## In₃GaAl₂Sb₆ [No. 25]
DFT (PBEsol) results
formation energy per atom: -0.1 eV/atom

## BaCoSn₃ [No. 107]
DFT (PBEsol) results
formation energy per atom: -0.5 eV/atom

## Ti₄MnPd₃ [No. 123]
HSE06 hybrid DFT results
remark: doubtful: it includes the strain energy of another functional's geometry
formation energy per atom: -0.4 eV/atom

## MgTiS₃ [No. 15]
SCAN results
remark: doubtful: it includes the strain energy of another functional's geometry
formation energy per atom: -1.4 eV/atom

## K₂GeClBr₅ [No. 107]
r2SCAN meta-GGA results
formation energy per atom: -1.4 eV/atom

## Ba₃ScO [No. 221]
r2SCAN meta-GGA results
formation energy per atom: -0.8 eV/atom

## Ti₃Pd₄ [No. 139]
DFT (PBEsol) results
formation energy per atom: -0.6 eV/atom

## HfTiVTe₆ [No. 156]
MS-PBEl results
remark: doubtful: it includes the strain energy of another functional's geometry
formation energy per atom: -0.6 eV/atom